Computed values

When LaO₁₂Y₇ [I2₁2₁2₁, orthorhombic] is calculated with GW (G₀W₀@r2SCAN), the calculated band gap is 5.85 eV.
We ran HSE06 on Fe₂Si₃ [Pbcn, orthorhombic] and found that its calculated band gap is 1.29 eV.
When La₄P₆Rh₇ [Im-3m, cubic] is calculated with r2SCAN, the calculated band gap is 0.00 eV.
When PtSiV [Pnma, orthorhombic] is calculated with HSE06, the calculated band gap is 0.43 eV.